bare Ru(0001), RuO4 adsorbed on a full inhibitor layer of pyridine (bound by pyridine → pyridine*; 2.5 per nm²), less one molecule per cell,, 1.57 nm² cell / r2SCAN+rVV10 (remark: not checked against measurements) / adsorption energy for molecular (undissociated) adsorption, negative if favourable: -4.63 eV
gas-phase dissociative electron attachment e⁻ + GeMeF3 → GeF3 + CH3⁻ / B2GP-PLYP-D3(BJ)//ωB97X-D3(BJ) (remark: not checked against measurements) / thermochemical onset at 0 K: 3.71 eV
monoclinic zirconium dioxide (P2<sub>1</sub>/c), Mn<sub>Zr</sub> / DD-RSH-CAM / Mn–O nearest-neighbour bond length for charge -1: 1.88 Å / distance of the Mn atom from the lattice site, charge -1: 0.29 Å / Mn–O nearest-neighbour bond length for charge -2: 2.10 Å / distance of the Mn atom from the lattice site, charge -2: 0.08 Å
HNEtMe adsorbed on Si(100)-(2×1), with one OH and one H on each dimer, and every OH on the same side of the row, coverage 0.85 per nm², intact / r2SCAN+rVV10 / minimum H-bond length, surface O-H···N (H···acceptor distance): 1.54 Å / maximum adsorption-induced C–H bond length change: -0.011 Å / maximum adsorption-induced C–N bond length change: 0.010 Å
amorphous AlF<sub>3</sub> model, reaction Al* + F* + Hhfac(g) → Al(hfac)* + HF(g) at a top Al atom (originally bonded to 5 F), in-plane supercell area: 1.39 nm2 / ωB97M-V//r2SCAN+rVV10 (remark: not checked against measurements; one site of one small amorphous model) / reaction energy for uptake of the ligand: -0.45 eV
LiPtAl2 (Fm-3m), r2SCAN structure / r2SCAN + SOC + Boltzmann transport with a constant mean free path (remark: the same calculation in r2SCAN missed its lab check) / apparent carrier conc. n<sub>Hall</sub> at 295 K (from magnitude of avg. R<sub>H</sub>): 2.48 ×10²² cm⁻³ / Hall mobility μ<sub>H</sub> at 295 K per nanometer of mean free path: 2.15 cm2/V·s
sigma-3 [1-10] tilt boundary joining the (22-1) plane of one bcc Nb grain to the (001) plane of the other / r2SCAN / minimum Nb-Nb distance: 2.51 Å
amorphous hydrogenated silicon carbonitride (a-SiCN:H) containing 39 at.% hydrogen (Si<sub>36</sub>N<sub>22</sub>C<sub>28</sub>H<sub>54</sub> model), reaction Si-N + HCl → Si-Cl + H-N of one molecule with one Si-N bond, at one 1.79 Å bond picked for a low product and as typical, with the attacked Si bonded to 4 N, and the leaving N to 3 Si at angles of 112° and 127° to the bond / r2SCAN on r2SCAN+rVV10 geometries (remark: not checked against measurements; the glass is a bond-switching model) / reactant complex energy with respect to the isolated molecule and the empty glass: -0.12 eV
Ag at the coincidence interface of Cu(111) with N-terminated WC-type TaN(0001), one solute atom per 0.66 nm², matched at 4:3 surface cells, rotated by 30°, TaN strained by -0.6% and -0.6% / r2SCAN (remark: not checked against measurements; an idealized interface, with no sites tried inside the TaN) / minimum segregation energy over all sites, relative to a substitutional site in bulk Cu (negative if bound): -0.04 eV
rhombohedral molybdenum disulphide, O<sub>i</sub>, at the chemical-potential limit giving the lowest formation energy, Δμ(O) = -1.84 eV (elemental reference) / r2SCAN+rVV10 with HSE06 band edges (remark: a lower state may be missing; not checked against measurements) / formation energy in the 0 charge state with the Fermi level at the valence band maximum: 1.63 eV / energy of defect formation with the Fermi level at the gap centre: 1.63 eV
amorphous mixed oxide of indium, gallium and zinc in the atomic proportions 2:2:1, Ga atom (bonded to 4 O at 1.81 to 1.90 Å) (the lower in coupling of 2 such), quenched structure 1, no defects / r2SCAN with semicore states (remark: such values missed their lab check; a learned potential made the glass) / ⁷¹Ga QCC (C_Q): -17.7 MHz
amorphous mixed oxide of indium, gallium and zinc in the atomic proportions 1:1:4, Zn atom (bonded to 4 O; 3.86 Å from the defect) at an O vacancy (charge 0; the missing O was bonded to 4 Zn; nearest metals Zn at 1.7 Å, Zn at 1.8 Å, Zn at 2.0 Å, Zn at 2.1 Å and Zn at 2.8 Å) / r2SCAN (remark: such values missed their lab check; a learned potential made the glass) / ⁶⁷Zn quadrupole coupling C_Q (eQV_zz/h): 21.5 MHz / η<sub>Q</sub>: 0.85
amorphous mixed oxide of indium, gallium and zinc in the atomic proportions 1:1:2, O atom (neighbours Ga at 1.87 Å (which has 4 O), In at 2.09 Å (6 O), Zn at 2.12 Å (4 O), In at 2.29 Å (6 O); 3.66 Å from the defect) at interstitial H (charge -1; as H on metal; nearest metals Ga at 1.6 Å, Zn at 2.1 Å, Ga at 2.6 Å, Zn at 2.7 Å and Ga at 3.1 Å) / HSE06 on r2SCAN geometries (remark: such values missed their lab check; a learned potential made the glass; usually not the lowest form at this charge) / NQCC C_Q for ¹⁷O: 2.63 MHz / η<sub>Q</sub>: 0.74
carbon (C) (Fd-3m), Hg<sub>C</sub>, M<sub>tot</sub> = 3 μ_B at q = +1, M<sub>tot</sub> = 2 μ_B at q = 0 / DD-r2SCAN (remark: the spin is unsure) / ΔQ (+1/0): 0.91 amu^½ Å / largest shift in atomic position between the relaxed +1 and 0 charge states: 0.05 Å
bare Cu(111), N atom (bonded to N and C, and to Cu of the surface) of intact adsorbed benzotriazole, coverage 1.14 per nm² / r2SCAN+rVV10 / internuclear distance of the nitrogen-nitrogen bond: 1.32 Å / N–C bond length: 1.37 Å / N(adsorbate)-Cu(surface) bond distance: 2.07 Å / height z (z = 0 at the top heavy atom of the adsorbate-free surface): 2.0 Å
gas-phase reaction [CaEt2]2 → 2 CaEt2 / PBE0-D3(BJ) (remark: not checked against measurements) / enthalpy of dissociation at 298 K: 245.2 kJ/mol / ΔS(298 K, 1 bar) for the reaction: 209 J/(mol K)
rutile tin dioxide (P4<sub>2</sub>/mnm), Pd<sub>i</sub> / r2SCAN with HSE06 band edges (remark: a lower state may be missing; an unsure finite-size correction) / zero-phonon line for electron capture in charge state +3: 1.44 eV / reorganisation energy λ for electron capture by a centre of charge +3: 1.13 eV / average phonon energy ⟨ħω⟩ for electron trapping at a defect of charge +3: 47 meV / HR factor S, lower limit (e⁻ capture, charge state +3): 23.8 / classical barrier for nonradiative electron capture in the +3 charge state: 0.02 eV
(Y, Nb):ZrO<sub>2</sub>, antipolar orthorhombic Pbca, Y/(all cations) = 12.5%, Nb/(all cations) = 12.5%, fully relaxed Zr<sub>24</sub>Y<sub>4</sub>Nb<sub>4</sub>O<sub>64</sub> supercell, one special quasi-random structure / r2SCAN+rVV10 (remark: not checked against measurements) / calculated band gap (counting any defect levels): 3.4 eV
Br⁻ production by DEA to gas-phase ZnClBr with ZnCl as the neutral fragment / B2GP-PLYP-D3(BJ)//ωB97X-D3(BJ) (remark: not checked against measurements) / thermochemical onset at 0 K: 0.57 eV
product complex of the gas-phase protolysis Ti(N(CH3)2)4 + NH3 → Ti(N(CH3)2)3(NH2) + HN(CH3)2, singlet state / PBE0-D3(BJ)//ωB97X-D3(BJ) (remark: not checked against measurements) / ΔH_298 with respect to the isolated reactants: -19.0 kJ/mol
Mo vacancy near the interface of h-BN on monolayer MoS2, 3.1 Å deep in single-layer MoS<sub>2</sub> (interface 2), S-coordinated site, CN = 6 / r2SCAN+rVV10 (remark: one site in one model; the carrier is trapped on other atoms nearby; not converged with the cell's size; a broken-symmetry spin state; the same calculation in HSE06 missed its lab check) / trap level E<sub>t</sub>(+1/0) measured from E<sub>V</sub> of the MoS<sub>2</sub> monolayer: 0.05 eV / trap level E<sub>t</sub>(0/-1) measured from E<sub>V</sub> of the MoS<sub>2</sub> monolayer: 0.79 eV / trap level E<sub>t</sub>(-1/-2) measured from E<sub>V</sub> of the MoS<sub>2</sub> monolayer: 1.41 eV
alpha-aluminum oxide (R-3c), F<sub>O</sub>-C<sub>Al</sub>, lowest formation energy configuration for each q / HSE06 (remark: not checked against measurements) / donor level (0/+) above E<sub>v</sub>: 4.73 eV / pressure coefficient of ε(+1/0) − E<sub>V</sub>: 6 meV/GPa / ∂(E<sub>CBM</sub> − ε(+1/0))/∂P: 46 meV/GPa
gas-phase electron-impact dissociative ionization InO(OH) + e⁻ → O⁺ + In(OH) + 2e⁻ / r2SCAN-D4//ωB97X-D3(BJ) (remark: not checked against measurements) / thermochemical onset at 0 K: 16.23 eV
M-phase (P21/c) Hf<sub>0.5</sub>Zr<sub>0.5</sub>O<sub>2</sub> (110) film with 16 layers of metal ions and vacuum on both sides, alternating Hf/Zr atomic layers, clean surfaces / r2SCAN+rVV10 (remark: not checked against measurements) / mean metal–ligand bond distance ⟨d⟩ in metal layer 1 numbered from the termination with the higher vacuum level: 2.070 Å / mean metal–ligand bond distance ⟨d⟩ in metal layer 2 numbered from the termination with the higher vacuum level: 2.129 Å / mean metal–ligand bond distance ⟨d⟩ in metal layer 3 numbered from the termination with the higher vacuum level: 2.126 Å / mean metal–ligand bond distance ⟨d⟩ in metal layer 4 numbered from the termination with the higher vacuum level: 2.132 Å / mean metal–ligand bond distance ⟨d⟩ in metal layer 5 numbered from the termination with the higher vacuum level: 2.133 Å / mean metal–ligand bond distance ⟨d⟩ in metal layer 6 numbered from the termination with the higher vacuum level: 2.134 Å
clean W(110) surface versus an a-HfO<sub>2</sub> surface with 6.7 OH groups per nm², initial uptake of tetrakis(dimethylamido)hafnium after the inhibitor 3-hexyne (100 Pa; a full layer wherever it stays), precursor supplied at 10 Pa / transition-state theory on r2SCAN+rVV10 (no better than guessing on published processes) (remark: this method missed its lab check on sticking probabilities; first steps on ideal surfaces, not a film's selectivity; one patch of a glass that a learned potential made; this approach missed its lab check on selectivity; uptake on W(110) is rough) / log10[uptake rate on W(110) / uptake rate on HfO<sub>2</sub>] at 150 °C: -22.1 / log10[uptake rate on W(110) / uptake rate on HfO<sub>2</sub>] at 250 °C: -19.9 / log10[uptake rate on W(110) / uptake rate on HfO<sub>2</sub>] at 350 °C: -18.4
low-density a-InGaZnO<sub>4</sub> (ρ = 5.24 g/cm³), Zn atom (bonded to 5 O; 3.82 Å from the defect) at an O vacancy holding one H (charge -1; as H on metal; the missing O was bonded to 2 In and 1 Ga; nearest metals In at 1.6 Å, In at 2.0 Å, In at 2.9 Å, In at 3.5 Å and Ga at 3.5 Å) / r2SCAN (remark: not checked against measurements; a learned potential made the glass; metals trap two of the electrons, and in HSE06 such forms are almost never as stable as charge +1; without the cell's charged background, about 0.2 eV higher per unit of positive charge; with the core hole its sign may differ) / Zn 1s binding energy shift without final-state effects, relative to the Zn average in the defect-free film: 0.13 eV / initial-state ΔBE(Zn 1s) vs. the same atom without the defect: 0.12 eV
diffusion of the Al self-interstitial along the coincidence interface of NiAl(110) with Ru(0001), domain matching at 8:15 surface unit cells, 30° twist, Ru carrying strains of -0.2% and -2.2% / PBEsol (remark: the same calculation in r2SCAN missed its lab check; an idealized interface; the defect's lowest form includes an antisite, and might come apart; may depend on the cell's width) / migration activation energy E<sub>a</sub>,m parallel to [001]: 0.70 eV / migration activation energy E<sub>a</sub>,m parallel to [1-10]: 0.66 eV / migration barrier along the easiest direction, referenced to bulk: 0.33 eV / migration barrier in the easiest direction minus the bulk's, plus the segregation energy: -2.70 eV
P42/nmc-phase Hf<sub>0.5</sub>Zr<sub>0.5</sub>O<sub>2</sub> with 6.25% La cation substitution, charge-compensated by vacancies on 1.56% of O sites, plus uncompensated vacancies on another 3.12% of O sites, fully relaxed Hf<sub>15</sub>Zr<sub>15</sub>La<sub>2</sub>O<sub>61</sub> supercell, one special quasi-random structure / PBEsol (remark: not checked against measurements; the tetragonal cell is distorted, and is tetragonal only on average) / direction-averaged optical permittivity: 5.85
pristine AlN(10-10), surface Al atom (bonded to 4 N, and to In of the adsorbate; 1.0 Å below the adsorbate-free surface's top heavy atom) beside intact adsorbed InMe3, at a coverage of 1.08/nm² / PBEsol ΔSCF on r2SCAN+rVV10 geometries (remark: its lab check passed, but had no case like this; partly dissociated, with a bond stretched by over 18%; its calibration, in a metal, may not carry over; at best metastable, as a reacted form is lower) / Al 2p3/2 XPS binding energy referred to the vacuum level of the surface before adsorption and calibrated to a single measured peak: 77.53 eV
Si(OH)<sub>3</sub>-SiH<sub>3</sub> + H2O (aqueous Si–Si cleavage assisted by H2NCH2CH2NH2, Si cluster model), 1 M etchant, 3 more waters treated explicitly, associative channel / ωB97M-V/SMD//B3LYP-D4 (remark: this method missed its lab check) / reactant complex (RC) electronic energy relative to infinitely separated reactants: -65.2 kJ/mol / electronic energy of the first transition structure (Si–O formation accompanied by 2 H transfers) measured from the reactants at infinite separation: -13.0 kJ/mol / electronic energy ΔE of the first intermediate (an adduct) with the separated reactants as zero: -39.3 kJ/mol / electronic energy of the second transition state (Si–Si bond breaking) with respect to the isolated reactants: -28.4 kJ/mol / E<sub>el</sub>(INT2, bond cleaved, new group on the center) − E<sub>el</sub>(separated reactants): -66.8 kJ/mol / electronic energy of the third intermediate relative to the separated reactants (with the bond broken and a new group on the center): -64.1 kJ/mol
gaseous GaCp, name: (cyclopentadienyl)gallium / ωB97X-D3(BJ) / charge on the Ga atom from Hirshfeld population analysis (HPA): 0.20 e / Hirshfeld charge on the Cp ligand: -0.20 e
amorphous Ga-Zn-O with Ga:Zn = 1:5, O atom (bonded to 4 Zn; 3.08 Å from the defect) at an O vacancy holding two H (charge 0; as two H on metals; the missing O was bonded to 4 Zn; nearest metals Zn at 1.7 Å, Zn at 1.8 Å, Zn at 2.8 Å, Zn at 2.9 Å and Zn at 3.7 Å) / HSE06 on r2SCAN geometries (remark: such values missed their lab check; a learned potential made the glass) / NQCC C_Q for ¹⁷O: -2.04 MHz